DFT results

- Nb2Mo4IrPt (Pm): LDA minimum first-shell coordination distance d_min of Pt 2.762 angstrom, distance from platinum to the furthest atom in its first coordination sphere 2.809 angstrom
- PtTiSe₄ (P2/m): r2SCAN+D3(BJ) minimum first-shell coordination distance d_min of Pt 2.516 angstrom, distance from platinum to the furthest atom in its first coordination sphere 2.542 angstrom